Computed values

Calculations on a (101) slab of orthorhombic In₂HfO₅ (Pnma, orthorhombic) with r2SCAN yield a γ_surf of 0.99 J m-2.